First-principles data

[r2SCAN+rVV10] clean (2×2)-reconstructed GaAs(111)B surface, reaction AsH3(g) → AsH2* + H* (dissociative adsorption) at two atoms of one trimer (bare As and bare As), 1.66 nm² cell: transition-state interatomic distance of the As–As bond made in the reaction = 3.16 Å, d(H–As) at the TS (bond formed) = 2.31 Å, transition-state interatomic distance of the As–H bond broken in the reaction = 1.59 Å, minimum possible magnitude of the imaginary frequency at the saddle point = 194 1/cm